Task: estimate the r2SCAN+rVV10 result for wurtzite AlN with Mg on 16.7% of the cation sites and Zr on 16.7% of the cation sites ((0001) film at +2% biaxial strain, one quasi-random Al32Mg8Zr8N48 cell).
Answer: mean Born effective charge of N, ⊥ c -2.69 e and mean transverse (Born) effective charge Z*_T of N for displacement and polarization along c -2.93 e

Q: What does r2SCAN+rVV10 give for wz-Al0.67Sc0.33N with a cation-site La concentration of 8.33% ((0001) film, 0% biaxial strain, one Al28Sc16La4N48 SQS)?
A: The mean Born effective charge of N, ⊥ c is -2.90 e and the mean transverse (Born) effective charge Z*_T of N for displacement and polarization along c is -3.02 e.

Q: What does r2SCAN+rVV10 give for (Ca, Si)-codoped w-AlN with Ca on 16.7% and Si on 16.7% of cation sites ((0001) film, -2% biaxial strain, one Al32Ca8Si8N48 SQS)?
A: The mean Born effective charge of N, ⊥ c is -2.60 e and the mean transverse (Born) effective charge Z*_T of N for displacement and polarization along c is -2.70 e.

Task: estimate the r2SCAN+rVV10 result for Zr-doped wurtzite Al0.75Sc0.25N with Zr on 6.25% of cation sites and charge-compensating vacancies on 2.08% of cation sites ((0001) film, -2% biaxial strain, one Al32Sc12Zr3N48 SQS).
Answer: mean Born effective charge of N, ⊥ c -2.76 e and mean transverse (Born) effective charge Z*_T of N for displacement and polarization along c -2.93 e